crystal  case  theory  remark  result
alpha-cristobalite SiO₂ (101) surface carrying 4.9 × 10¹⁴ single silanols/cm²  band of the skeletal bend at CH bonded to two C and Hf (mixed with the bend of CH bonded to two C and Hf; skeletal bend at Hf bonded to five C and three O; the higher in wavenumber of 2 such; 2 modes per cell) at the reacting site before the step O-Hf(C5H5)(OH)2* + H2O → O-Hf(OH)3* + CpH (earlier: HfCp(NMe2)3 binds at O-H and loses NMe2 as HNMe2, then H2O replaces the grafted group's NMe2 with OH, releasing HNMe2 (twice)), lateral cell size 1.6 nm²  r2SCAN+rVV10  such values missed their lab check in r2SCAN+rVV10  harmonic band position averaged over modes with intensities as weights 859 cm-1
β-Si₃N₄(0001) with NH₂ and NH coverages of 6.0 and 6.0 nm⁻²  band of the N-H stretch of hydrogen-bonded NH2 bonded to Hf and Si (one mode per cell) at the reacting site after the step N-H* + HfBr4 → N-HfBr3* + HBr, lateral cell size 1.5 nm²  r2SCAN+rVV10  such values missed their lab check in r2SCAN+rVV10; the product may have lower forms  harmonic vibrational frequency 3231 cm-1; harmonic freq. (deuterated, H → D) 2347 cm-1
bare Ru(0001)  band of the skeletal bend at N bonded to two C and two Ru (mixed with the rock of CH3 bonded to N; the higher in wavenumber of 2 such; one mode per cell) at the reacting site after the step Ta(NMe2)5 → Ta(NMe2)4* + NMe2*, 1.0 nm² cell  r2SCAN+rVV10  such values missed their lab check in r2SCAN+rVV10; the product may have lower forms  harmonic vibrational frequency 547 cm-1; harmonic freq. (deuterated, H → D) 462 cm-1
(110)-oriented silicon with hydrogen surface termination outside the reaction site  band of the Si-H stretch of SiH bonded to three Si (one mode per cell) beside the reacting site before the step SiH3CH3(g) → SiH2CH3* + H* (at two bonded surface atoms (bare Si and bare Si)), lateral cell size 1.3 nm²  GGA-PBEsol  -  harmonic vibrational frequency 2091 cm-1